Simulation summary

crystal & space group & system & functional & remark & result \\
\hline
Ti3V2Ge3 & #193 & - & DFT-PBEsol & - & E_form -0.68 eV per atom \\
Bi4Te3S3 & #160 & - & perturbation theory (r2SCAN) & - & high-frequency dielectric constant ε∞ used in the AMSET calculation 16.7 \\
Zn4V2O9 & #4 & - & r2SCAN+U & - & electronic dielectric constant 4.26; wavenumber of the softest optical phonon 58 cm⁻¹; top of the phonon spectrum at Γ with the LO–TO correction applied 987 cm⁻¹; largest principal refractive index 2.09; largest principal component of the Born dynamical charge on vanadium 4.41 e \\
LiLuW2O8 & #13 & element: O, site: O2 & the Bethe-Salpeter equation for an X-ray absorption spectrum (on r2SCAN's bands) & at one of O's 4 sites & BSE absorption cross-section at the first O K-edge peak 3.05 Mb \\
BaZnV2O7 & #14 & - & r2SCAN+U & - & bulk modulus 52 GPa \\
NbCu2 & #191 & - & DFT-PBEsol & - & electron-phonon resistivity at 300 K 8.7 micro-ohm cm \\
Zr5Sn3Si & P63/mcm & - & r2SCAN+rVV10 & - & bulk modulus 120 GPa \\
Gd3AlO & #221 & - & Boltzmann equation in the hybrid HSE06 & without scattering by electrons or spins, k-mesh untested; metallic, and in good metals electrons carry most of the heat; the lattice part leaves out scattering by electrons, so may be too high & κL,max/κL,min at 300 K (HSE06, BTE) 1.00; min. principal κL (300 K, BTE, HSE06) 7.32 W/(m K); HSE06 lattice thermal conductivity κ_lat at 300 K, averaged over x, y and z 7.32 W/(m K) \\